Ta5 cluster adsorbed on monolayer WS₂, most stable cluster geometry obtained, surface reaction not included; GGA-PBEsol (remark: the same calculation in r2SCAN+rVV10 missed its lab check; a much lower form may have been missed; rests on an intact structure that is metastable against reacting with the surface); energy to split into adsorbed clusters of 3 and 2 atoms: 5.47 eV
cluster of 5 In atoms on α-cristobalite SiO₂(101) with 4.9 surface F per nm², most stable cluster geometry obtained, surface reaction not included; GGA-PBEsol (remark: the same calculation in r2SCAN+rVV10 missed its lab check; rests on an intact structure that is metastable against reacting with the surface); energy to split into adsorbed clusters of 3 and 2 atoms: 2.65 eV
a 5-atom Ir cluster on monolayer MoS2, lowest form found, unreacted with the surface; rev-vdW-DF2 (remark: the same calculation in r2SCAN+rVV10 missed its lab check; rests on an intact structure that is metastable against reacting with the surface; the program warned about an electronic state); energy to split into adsorbed clusters of 3 and 2 atoms: 3.34 eV
Ir_5 cluster adsorbed on Cu(100), most stable cluster geometry obtained, surface reaction not included; r²SCAN+rVV10 (remark: this method missed its lab check; a larger cell may hold a lower, longer shape; rests on an intact structure that is metastable against reacting with the surface); energy to split into adsorbed clusters of 3 and 2 atoms: 1.54 eV